zinc-doped ZrO2, monoclinic P21/c polymorph, 3.12% cation-site substitution, 1.56% of O sites vacant as compensation (Zr31ZnO63 SQS supercell, one configuration, matched to the polar phase's (001) plane at +2% biaxial strain, own lowest-energy orientation) was studied in DFT-LDA (remark: not checked against measurements), where its energy referenced to the polar Pca21 film equals -70.2 meV per formula unit.

Within DFT-LDA, monoclinic (P21/c) HfO2 with uncompensated vacancies on 3.12% of the O sites (clamped to the polar phase's (111) plane at 0% biaxial strain, in its own lowest orientation, Hf32O62 cell) (remark: not checked against measurements; the monoclinic phase is strongly distorted) is found to have an energy referenced to the polar Pca21 film of 60.4 meV per formula unit.

yttrium-doped HfO2, monoclinic P21/c polymorph, 6.25% cation-site substitution, 1.56% of O sites vacant as compensation (Hf30Y2O63 SQS supercell, one configuration, matched to the polar phase's (001) plane at -2% biaxial strain, own lowest-energy orientation) was studied in r²SCAN+rVV10 (remark: not checked against measurements), where its energy referenced to the polar Pca21 film equals -22.3 meV per formula unit.

non-polar orthorhombic (Pbcn) HfO2 with Sc on 6.25% of the cation sites and compensating vacancies on 1.56% of the O sites (clamped to the polar phase's (111) plane at +3% biaxial strain, in its own lowest orientation, one quasi-random Hf30Sc2O63 cell) was studied in HSE06 on r²SCAN+rVV10 geometries (remark: not checked against measurements), where its energy referenced to the polar Pca21 film equals 1.8 meV per formula unit.

antipolar Pbca-HfO2 with 6.25% of the host cations replaced by erbium and 1.56% of the oxygen sites left vacant to compensate (Hf30Er2O63 SQS supercell, one configuration, matched to the polar phase's (001) plane at -2% biaxial strain, own lowest-energy orientation) was studied in DFT (PBEsol) (remark: not checked against measurements), where its energy referenced to the polar Pca21 film equals -38.1 meV per formula unit.

Within r²SCAN+rVV10, P42/nmc-phase HfO2 whose cation sites are 12.5% Y and whose O sites are 3.12% vacant, the vacancies compensating the dopant (Hf28Y4O62 SQS supercell, one configuration, matched to the polar phase's (001) plane at -2% biaxial strain, own lowest-energy orientation) (remark: this method missed its lab check; the tetragonal cell is distorted, and is tetragonal only on average) is found to have an energy referenced to the polar Pca21 film of -13.7 meV per formula unit.

Within HSE06 on r²SCAN+rVV10 geometries, P42/nmc-phase ZrO2 whose cation sites are 6.25% Er and whose O sites are 1.56% vacant, the vacancies compensating the dopant (Zr30Er2O63 SQS supercell, one configuration, matched to the polar phase's (001) plane at 0% biaxial strain, own lowest-energy orientation) (remark: the same calculation in r2SCAN+rVV10 missed its lab check) is found to have an energy referenced to the polar Pca21 film of 15.2 meV per formula unit.

Within r2SCAN meta-GGA, monoclinic (P21/c) Hf0.5Zr0.5O2 with Ba on 6.25% of the cation sites and compensating vacancies on 3.12% of the O sites (clamped to the polar phase's (111) plane at 0% biaxial strain, in its own lowest orientation, one quasi-random Hf15Zr15Ba2O62 cell) (remark: not checked against measurements) is found to have an energy referenced to the polar Pca21 film of 50.7 meV per formula unit.

P42/nmc-phase HfO2 whose cation sites are 12.5% Sc and whose O sites are 3.12% vacant, the vacancies compensating the dopant (Hf28Sc4O62 SQS supercell, one configuration, matched to the polar phase's (111) plane at -2% biaxial strain, own lowest-energy orientation) was studied in HSE06 on r²SCAN+rVV10 geometries (remark: the same calculation in r2SCAN+rVV10 missed its lab check; the tetragonal cell is distorted, and is tetragonal only on average), where its energy referenced to the polar Pca21 film equals -11.8 meV per formula unit.

barium-doped ZrO2, monoclinic P21/c polymorph, 6.25% cation-site substitution, 3.12% of O sites vacant as compensation (Zr30Ba2O62 SQS supercell, one configuration, matched to the polar phase's (111) plane at +2% biaxial strain, own lowest-energy orientation) was studied in r²SCAN+rVV10 (remark: not checked against measurements; the polar phase is strongly distorted), where its energy referenced to the polar Pca21 film equals -3.1 meV per formula unit.

antipolar orthorhombic (Pbca) Hf0.5Zr0.5O2 with Sr on 3.12% of the cation sites and compensating vacancies on 1.56% of the O sites (clamped to the polar phase's (001) plane at -2% biaxial strain, in its own lowest orientation, one quasi-random Zr16Hf15SrO63 cell) was studied in DFT-LDA (remark: not checked against measurements), where its energy referenced to the polar Pca21 film equals -45.4 meV per formula unit.

orthorhombic antipolar ZrO2 (space group No. 61, Pbca) containing tin on 6.25% of its cation sites (Zr30Sn2O64 SQS supercell, one configuration, matched to the polar phase's (111) plane at 0% biaxial strain, own lowest-energy orientation) was studied in DFT-LDA (remark: not checked against measurements), where its energy referenced to the polar Pca21 film equals -11.9 meV per formula unit.

Within r²SCAN+rVV10, gallium-doped ZrO2, monoclinic P21/c polymorph, 6.25% cation-site substitution, 1.56% of O sites vacant as compensation (Zr30Ga2O63 SQS supercell, one configuration, matched to the polar phase's (001) plane at -1% biaxial strain, own lowest-energy orientation) (remark: not checked against measurements) is found to have an energy referenced to the polar Pca21 film of -19.7 meV per formula unit.

Within r²SCAN+rVV10, tetragonal (P42/nmc) HfO2 with In on 6.25% of the cation sites and compensating vacancies on 1.56% of the O sites (clamped to the polar phase's (111) plane at 0% biaxial strain, in its own lowest orientation, one quasi-random Hf30In2O63 cell) (remark: this method missed its lab check; the tetragonal cell is distorted, and is tetragonal only on average) is found to have an energy referenced to the polar Pca21 film of 50.4 meV per formula unit.

antipolar Pbca-ZrO2 with 12.5% of the host cations replaced by yttrium and 3.12% of the oxygen sites left vacant to compensate (Zr28Y4O62 SQS supercell, one configuration, matched to the polar phase's (111) plane at 0% biaxial strain, own lowest-energy orientation) was studied in DFT (PBEsol) (remark: not checked against measurements; a more distorted form of the stress-free polar phase is lower), where its energy referenced to the polar Pca21 film equals -16.4 meV per formula unit.

antipolar Pbca-HfO2 with 3.12% of the host cations replaced by beryllium and 1.56% of the oxygen sites left vacant to compensate (Hf31BeO63 SQS supercell, one configuration, matched to the polar phase's (001) plane at 0% biaxial strain, own lowest-energy orientation) was studied in DFT (PBEsol) (remark: not checked against measurements), where its energy referenced to the polar Pca21 film equals -9.5 meV per formula unit.

Ti-alloyed polar Pca2₁ HfO2 with Ti on 12.5% of cation sites (Hf28Ti4O64 SQS supercell, one configuration, matched to the polar phase's (111) plane at +2% biaxial strain, own lowest-energy orientation) was studied in DFT-LDA (remark: not checked against measurements), where its energy referenced to the polar Pca21 film equals 0.0 meV per formula unit.

Within r2SCAN meta-GGA, t-phase Hf0.5Zr0.5O2 (space group P42/nmc) with 6.25 cation% Sn (Hf15Zr15Sn2O64 SQS supercell, one configuration, matched to the polar phase's (001) plane at -2% biaxial strain, own lowest-energy orientation) (remark: the same calculation in r2SCAN+rVV10 missed its lab check; the tetragonal cell has distorted in this method) is found to have an energy referenced to the polar Pca21 film of 42.6 meV per formula unit.

Within HSE06 on r²SCAN+rVV10 geometries, antipolar orthorhombic (Pbca) Hf0.5Zr0.5O2 with Mg on 6.25% of the cation sites and compensating vacancies on 3.12% of the O sites (clamped to the polar phase's (111) plane at -2% biaxial strain, in its own lowest orientation, one quasi-random Hf15Zr15Mg2O62 cell) (remark: not checked against measurements) is found to have an energy referenced to the polar Pca21 film of -9.9 meV per formula unit.

antipolar orthorhombic (Pbca) Hf0.5Zr0.5O2 with Be on 3.12% of the cation sites and compensating vacancies on 1.56% of the O sites (clamped to the polar phase's (001) plane at 0% biaxial strain, in its own lowest orientation, one quasi-random Zr16Hf15BeO63 cell) was studied in HSE06 on r²SCAN+rVV10 geometries (remark: not checked against measurements), where its energy referenced to the polar Pca21 film equals 3.1 meV per formula unit.

Within r²SCAN+rVV10, tetragonal (P42/nmc) ZrO2 with In on 6.25% of the cation sites and compensating vacancies on 1.56% of the O sites (clamped to the polar phase's (111) plane at -2% biaxial strain, in its own lowest orientation, one quasi-random Zr30In2O63 cell) (remark: this method missed its lab check) is found to have an energy referenced to the polar Pca21 film of -9.4 meV per formula unit.

P42/nmc-phase HfO2 whose cation sites are 6.25% Ca and whose O sites are 3.12% vacant, the vacancies compensating the dopant (Hf30Ca2O62 SQS supercell, one configuration, matched to the polar phase's (111) plane at +2% biaxial strain, own lowest-energy orientation) was studied in r2SCAN meta-GGA (remark: the same calculation in r2SCAN+rVV10 missed its lab check; the tetragonal cell is distorted, and is tetragonal only on average), where its energy referenced to the polar Pca21 film equals -13.7 meV per formula unit.

Within r²SCAN+rVV10, Y+Nb co-substituted HfO2 with the tetragonal P42/nmc structure (cation-site fractions: 6.25% Y, 6.25% Nb) (Hf28Y2Nb2O64 SQS supercell, one configuration, matched to the polar phase's (001) plane at 0% biaxial strain, own lowest-energy orientation) (remark: this method missed its lab check) is found to have an energy referenced to the polar Pca21 film of 55.6 meV per formula unit.

Within DFT-LDA, vacancy-compensated La-doped Pca2₁ HfO2, La on 6.25% of cation sites and vacancies on 1.56% of O sites (Hf30La2O63 SQS supercell, one configuration, matched to the polar phase's (001) plane at -2% biaxial strain, own lowest-energy orientation) (remark: not checked against measurements) is found to have an energy referenced to the polar Pca21 film of -23.7 meV per formula unit.